First-principles data

Q: What does binary-encounter-Bethe (BEB) theory on G0W0 levels//ωB97X-D3(BJ) give for gaseous MoO (name: molybdenum monoxide) (remark: not checked against measurements)?
A: The total electron-impact ionization cross section at 50 eV is 7.50 Å², the total electron-impact ionization cross section at 70 eV is 7.77 Å², the total electron-impact ionization cross section at 100 eV is 7.54 Å², the total electron-impact ionization cross section at 200 eV is 6.06 Å², the total electron-impact ionization cross section at 500 eV is 3.63 Å² and the total electron-impact ionization cross section at 1000 eV is 2.22 Å².